DFT results

At the r2SCAN+rVV10 level, Cs2LiGaBi2 [Ibam] shows a c-axis electron effective mass of 0.31 m0, an electron effective mass along a of 0.64 m0 and an effective electron mass in the b direction of 4.8 m0.

At the r2SCAN+rVV10 level, Cs$_{3}$LaEr$_{2}$Se$_{6}$ [C2/m] shows an effective electron mass in the b direction of 0.47 m0, an electron mass 6° off the a-axis of 0.48 m0 and a conduction-band effective mass at 6° from the normal to the (001) plane of 0.58 m0.

At the r²SCAN level, Lu2O3 [R-3c] shows a conduction-band effective mass parallel to the ab plane of 0.44 m0 and a c-axis electron effective mass of 0.40 m0.

According to r2SCAN+rVV10, Cs2PdI2Br4 [I4/mmm, #139] has a conduction-band effective mass parallel to the ab plane of 1.6 m0 and a c-axis electron effective mass of 0.069 m0.